Computed values

Formula	Case	Theory	CQ(⁶⁹Ga) [MHz]	N↑ − N↓ in the atom's Voronoi cell [electrons]
β-Ga₂O₃	rhenium on the gallium site, charge +2, spin 1, on the Ga site with 6 O at a mean 2.00 Å, about C1 symmetry, nucleus: Ga with 6 O at 1.90 to 2.19 Å, 3.18 Å from the atom with the most spin	PBEsol on HSE06 geometries	12.7	0.012